Simulation summary

Q: What does r²SCAN give for Ga3Al2N3Sb2 (space group R3m) (remark: doubtful)?
A: The mean density of states in a window of roughly ±0.2 eV centred on E_F is 0.202 states/eV per atom.